With r²SCAN+rVV10 shifted to the HSE06 gap, we obtain for rhombohedral ErTlSe2 (#166) a refractive index at long wavelengths of 2.76, an electronic permittivity of 7.59, a refractive index at 589 nm of 3.02, a birefringence at long wavelengths of 0.114, a birefringence at 589 nm of 0.150 and an onset of direct absorption at 1 per μm of 2.88 eV.
With r²SCAN shifted to the HSE06 gap, we obtain for trigonal Al2CuAc3O9 (#164) a refractive index at long wavelengths of 2.25, an electronic permittivity of 5.06, a refractive index at 589 nm of 2.50, a birefringence at long wavelengths of 0.064, a birefringence at 589 nm of 0.152 and an onset of direct absorption at 1 per μm of 2.41 eV.